Calculated properties

When a Ga atom (bonded to 4 O; 3.71 Å from the defect) at interstitial H (charge -1; as H on metal; nearest metals Zn at 1.6 Å, Zn at 1.7 Å, Ga at 3.7 Å, In at 3.8 Å and Zn at 3.9 Å) in InGaZnO4 in a low-density amorphous state at 4.75 g/cm³ is calculated with HSE06 on r2SCAN geometries (remark: such values missed their lab check; a learned potential made the glass; usually not the lowest form at this charge; includes a lasting rearrangement of the glass), the quadrupole coupling C_Q of ⁷¹Ga is -9.4 MHz.
When a Cl atom (bonded to In; accepting an H bond from O; one of 3 alike) of intact adsorbed InCl3 on hydroxylated α-cristobalite SiO2(101) (single silanols, 4.9 OH/nm²) (surface concentration Γ = 0.61 nm⁻²) is calculated with r2SCAN ΔSCF on r2SCAN+rVV10 geometries (remark: not checked against measurements), the core-level Cl 2p3/2 binding-energy shift (relative to Cl bonded to In in gaseous InCl3) is -1.03 eV, the initial-state part of the Cl 2p3/2 shift (relative to Cl bonded to In in gaseous InCl3) is -0.44 eV and the final-state (screening) part of the Cl 2p3/2 shift (relative to Cl bonded to In in gaseous InCl3) is -0.59 eV.